Computed values

r2SCAN+U predicts that CsRbNi2Cr3O12 [P2_13, No. 198] has a formation energy per atom of -1.77 eV per atom.
DFT (r2SCAN) gives HfTi5GaSbH2 [P4/mmm, No. 123] a formation energy per atom of -0.44 eV per atom.
hybrid DFT (HSE06) gives Pb2TiPoO6 [R3m, No. 160] a formation energy per atom of -1.60 eV per atom.
DFT (r2SCAN) gives SrAl3 [R-3m, No. 166] a formation energy per atom of -0.23 eV per atom.